amorphous SiO2 with 4.1×10¹⁴ OH/cm², reaction O-H* + WCl5 → O-WCl4* + HCl at a full inhibitor layer of acetic acid (bound by AcOH + OH* → C2H3O2* + H2O; 3.4 per nm²), less one molecule per cell,, 1.45 nm² supercell, gas pressure 10 Pa by transition-state theory on optB88-vdW//r²SCAN+rVV10 (remark: not checked against measurements; an unconfirmed saddle; one patch of a glass that a learned potential made; the slab has a lower form; with estimated vibrations) => log10 of the net rate per site in s⁻¹ at 250 °C, ignoring competing reactions -0.1, log10 of the net rate per site in s⁻¹ at 400 °C, ignoring competing reactions -0.2, log10 of the net rate per site in s⁻¹ at 550 °C, ignoring competing reactions -0.3
TiN(111) surface with a full O monolayer at bulk-continuation N sites, one in three O present as O-H, reaction butanal → C4H7O* + H* (by C-H scission), 0.93 nm² supercell, gas pressure 10 Pa by transition-state theory on r²SCAN+rVV10 (remark: this method missed its lab check on sticking probabilities; a by-product's leaving isn't counted; a lower path may exist; the product can fall back, so it assumes a further step that takes 1 s; with estimated vibrations) => log10 of the net rate per site in s⁻¹ at 150 °C, ignoring competing reactions -41.8, log10 of the net rate per site in s⁻¹ at 250 °C, ignoring competing reactions -36.7, log10 of the net rate per site in s⁻¹ at 350 °C, ignoring competing reactions -33.2, log10 of the net rate per site in s⁻¹ at 450 °C, ignoring competing reactions -30.7